{"formula": "Si(001)-(2×1):H surface with SB steps of the nonrebonded type, bare only at the reaction site", "case": "reaction SiH3Cl(g) → SiH2Cl* + H* (dissociative adsorption) at two neighbouring atoms of a step's edge (bare Si and bare Si), 4.73 nm² cell", "xc": "transition-state theory on r2SCAN+rVV10", "remark": "this method missed its lab check on barriers; a spin crossing wasn't calculated; its electronic state is in doubt", "log10 of the reaction rate per free site in s⁻¹ from the gas at 1 Torr and 400 °C": 3.0, "log10 of the reaction rate per free site in s⁻¹ from the gas at 1 Torr and 600 °C": 3.0, "log10 of the reaction rate per free site in s⁻¹ from the gas at 1 Torr and 800 °C": 3.0, "log10 of the reaction rate per free site in s⁻¹ from the gas at 1 Torr and 1000 °C": 3.1, "log10(k/s⁻¹) from the adsorbed state at 400 °C": 11.1, "log10(k/s⁻¹) from the adsorbed state at 600 °C": 11.3}